First-principles data

ZB gallium arsenide, Zn substituting for Ga neighboring a Ga-on-As antisite defect, spin-1/2 center with charge 0, near-Cs symmetry; HSE06 (remark: probably depends on the cell's size); spin population summed over all As atoms: 0.42 electrons; spin population summed over all Ga atoms: 0.57 electrons; spin population summed over all Zn atoms: 0.00 electrons